Simulation summary

the reaction Rh(Me-amd)(CO)2* + O* → Rh(CO)2* + CH3NC(CH3)(O)NCH3* on Rh(111) (Me-amd: N,N'-dimethylacetamidinate) was studied in harmonic transition-state theory on r2SCAN+rVV10//rev-vdW-DF2 (remark: the same calculation in rev-vdW-DF2 missed its lab check on barriers; only an estimate, as no saddle converged; the slab's lower magnetic state isn't used), where its log10(kf/s⁻¹) at 200 °C, per site at unit coverages equals -8.5, its log10(kf/s⁻¹) at 300 °C, per site at unit coverages equals -4.9, its log10(kf/s⁻¹) at 400 °C, per site at unit coverages equals -2.3 and its log₁₀(k_−1/s⁻¹), reverse step, per site with θ = 1 for each reacting adsorbate, T = 300 °C equals 4.3.
the bond scission of adsorbed CH₃CO that gives CH₂CO* and H* on ruthenium (0001) was studied in harmonic transition-state theory on rev-vdW-DF2 (remark: this method missed its lab check on barriers), where its log10 of the rate constant of the forward reaction in s⁻¹ at 200 °C equals 8.7, its log10 of the rate constant of the forward reaction in s⁻¹ at 300 °C equals 9.2, its log10 of the rate constant of the forward reaction in s⁻¹ at 400 °C equals 9.6 and its log₁₀(k_−1/s⁻¹), reverse step, per site with θ = 1 for each reacting adsorbate, T = 300 °C equals 7.3.
the surface reaction CH₃CHC(O)CCHC* + O* ⟶ CH₂CHC(O)CCHC* + OH* on the Mo(110) slab was studied in harmonic transition-state theory on optB88-vdW//rev-vdW-DF2 (remark: the same calculation in rev-vdW-DF2 missed its lab check on barriers), where its log10(kf/s⁻¹) at 200 °C, per site at unit coverages equals -1.2, its log10(kf/s⁻¹) at 300 °C, per site at unit coverages equals 1.2, its log10(kf/s⁻¹) at 400 °C, per site at unit coverages equals 3.0 and its log₁₀(k_−1/s⁻¹), reverse step, per site with θ = 1 for each reacting adsorbate, T = 300 °C equals 7.1.
the bond scission of adsorbed CH₃CH₂CH₂CH that gives CH₃CH₂CH₂C* and H* on iridium (211) was studied in harmonic transition-state theory on optB88-vdW//rev-vdW-DF2 (remark: the same calculation in rev-vdW-DF2 missed its lab check on barriers), where its log10 of the rate constant of the forward reaction in s⁻¹ at 200 °C equals 10.0, its log10 of the rate constant of the forward reaction in s⁻¹ at 300 °C equals 10.6, its log10 of the rate constant of the forward reaction in s⁻¹ at 400 °C equals 11.0 and its log₁₀(k_−1/s⁻¹), reverse step, per site with θ = 1 for each reacting adsorbate, T = 300 °C equals 6.1.
the reaction AlH(CH3)2* → AlH(CH3)* + CH3* on Al-terminated θ-CuAl2(001) was studied in harmonic transition-state theory on rev-vdW-DF2 (remark: this method missed its lab check on barriers), where its log10 of the rate constant of the forward reaction in s⁻¹ at 200 °C equals 9.7, its log10 of the rate constant of the forward reaction in s⁻¹ at 300 °C equals 10.0, its log10 of the rate constant of the forward reaction in s⁻¹ at 400 °C equals 10.2, its log₁₀(k_−1/s⁻¹), reverse step, per site with θ = 1 for each reacting adsorbate, T = 300 °C equals 9.4 and its log10 of the reactive sticking coefficient at 300 °C equals 0.0.